Simulation summary

We ran HSE06 on V_O–H complex near the a-SiO₂/a-InGaZnO₄ interface, model 2 (3.4 Å into the a-InGaZnO₄ from interface 2) (remark: one site in one model; the glass itself may hold the carrier; the passivant doesn't stay bonded at the defect; includes a wider rearrangement of the stack; its depth differs with its charge; this method missed its lab check) and found that its trap energy ET − EV for the +3/+1 transition, with respect to the a-InGaZnO₄ valence band is 2.15 eV.

When V_O with 2 added H near the a-Al₂O₃/a-InGaZnO₄ interface (2.0 Å into the a-Al₂O₃ from interface 1) is calculated with TASK (remark: one site in one model; the passivant doesn't stay bonded at the defect; includes a wider rearrangement of the stack; an unsure charge correction; its depth differs with its charge; the same calculation in HSE06 missed its lab check), the trap energy ET − EV for the +4/+2 transition, with respect to the a-InGaZnO₄ valence band is 1.72 eV.